Simulation summary

compound; theory; remark; result
P63/mmc PdTe(10-10) deposited on P63/mmc WSe2(0001); r2SCAN+rVV10; this method failed a lab check: work of separation; work of interfacial separation 0.31 J/m^2
ZrNi/GaN(0001) interface; r2SCAN with HSE06 band edges; this method failed its lab check; "n-type Schottky barrier height 0.85 eV; p-type Schottky barrier height 2.30 eV"
F-43m CuI(100) on I-42d CdSnAs2(100), fit 2; r2SCAN+rVV10 with HSE06 band edges; not checked against measurements; "valence band step from CdSnAs2 to CuI -0.70 eV; conduction band step from CdSnAs2 to CuI 1.66 eV"
MoSSe on Mo0.5W0.5S2; r2SCAN+rVV10 with HSE06 band edges; this method failed a lab check: barrier for holes; valence band step from MoSSe to Mo0.5W0.5S2 -0.451 eV
Ccce AuSn4(001) on Fm-3m Rb2Se(111); r2SCAN+rVV10 with HSE06 band edges; this method failed a lab check: a barrier's change between two metals on one substrate; "n-type Schottky barrier height 1.02 eV; p-type Schottky barrier height 1.61 eV"
Ru(0001) on HfO2(110) (polar orthorhombic hafnia structure); r2SCAN+rVV10 with HSE06 band edges; -; n-type Schottky barrier height 2.91 eV
Pm-3m LaAlO3(110)/I-43d Bi4Si3O12(110) heterojunction; r2SCAN+rVV10 with HSE06 band edges; -; valence band step from Bi4Si3O12 to LaAlO3 0.23 eV
Pca21 ZrO2(210) deposited on P63mc GaN(11-20); r2SCAN+rVV10; -; "work of interfacial separation 1.59 J/m^2; minimum atom–atom distance between film and substrate 1.91 Å; interface dipole Δ -0.52 eV"
I4/mcm Co2B(110) deposited on P4/mmm MnPt(110); r2SCAN+rVV10; -; "work of interfacial separation 3.88 J/m^2; minimum atom–atom distance between film and substrate 2.46 Å; work function difference (Co2B minus MnPt) 0.26 eV"
Pnma SrRuO3(100) deposited on Pnma LaCrO3(100); r2SCAN+rVV10; this method failed a lab check: work of separation; work of interfacial separation 3.53 J/m^2
interface between a-Ta2O5 and 3C-SiC; r2SCAN with hybrid band edges; "a learned potential made the glass; this method failed its lab check"; "ΔE_c (Ta2O5 relative to 3C-SiC) 1.154 eV; ΔE_v (hole barrier) 2.304 eV"
Pm-3m LaZn(111) deposited on P-3m1 HfS2(0001); r2SCAN+rVV10; -; "minimum atom–atom distance between film and substrate 2.76 Å; interface dipole Δ -2.65 eV"
P42/mnm CoGa3(100) deposited on Pm-3m ScPt(110); r2SCAN+rVV10; -; "work of interfacial separation 2.44 J/m^2; minimum atom–atom distance between film and substrate 2.51 Å; work function difference (CoGa3 minus ScPt) 0.90 eV"
Os/InGaAs2(110) interface; r2SCAN; -; specific interface energy γ_i 1.49 J/m^2
P63/mmc WS2(0001) deposited on Pmmm KAuO2(001); r2SCAN+rVV10; -; "work of interfacial separation 0.29 J/m^2; minimum atom–atom distance between film and substrate 3.16 Å; interface dipole Δ 2.63 eV"
Cr(110) on Sc2Si2O7(110) (thortveitite structure); r2SCAN+rVV10; this method failed a lab check: a work of adhesion's change between two substrates; "work of separation (WoS) 1.49 J/m^2; min(W_sep, 2γ_metal) 1.49 J/m^2; wetting angle θ 122 degrees"
Y5Ge3/Ge(111) interface; r2SCAN; -; specific interface energy γ_i -0.05 J/m^2
P42/mnm TaO2(100) on R-3c IrF3(0001); r2SCAN+rVV10 with HSE06 band edges; this method failed a lab check: a barrier's change between two metals on one substrate; "n-type Schottky barrier height 1.63 eV; p-type Schottky barrier height 1.60 eV"
Pnma LaGaO3(100) on Pm-3m SrTiO3(110); r2SCAN+rVV10 with HSE06 band edges; this method missed its lab check; "valence band step from SrTiO3 to LaGaO3 -0.29 eV; conduction band step from SrTiO3 to LaGaO3 1.88 eV"
Ta2Co/AlGaN2(000-1) interface; r2SCAN; -; specific interface energy γ_i 0.93 J/m^2
Fd-3m C(111) deposited on Fm-3m CoSi2(111); r2SCAN+rVV10; this method missed its lab check; "film-normal component of the film material's bulk static dielectric tensor 5.79; bulk ε_∞ of the film material along the surface normal 5.79"
F-43m AgI(110)/I-42d ZnSnSb2(110) heterojunction; r2SCAN+rVV10 with dielectric-dependent hybrid r2SCAN band edges; not checked against measurements; "valence band step from ZnSnSb2 to AgI -1.59 eV; conduction band step from ZnSnSb2 to AgI 1.06 eV"
Sr(001) on a Mo2C(110) substrate; r2SCAN+rVV10; -; "work of separation (WoS) 2.15 J/m^2; min(W_sep, 2γ_metal) 0.84 J/m^2; wetting angle θ 0 degrees; interface spacing 1.98 Å"
P4/nmm BiOI(001)/P63/mmc MoSe2(0001) heterojunction; r2SCAN+rVV10 with HSE06 band edges; -; valence band step from MoSe2 to BiOI -1.50 eV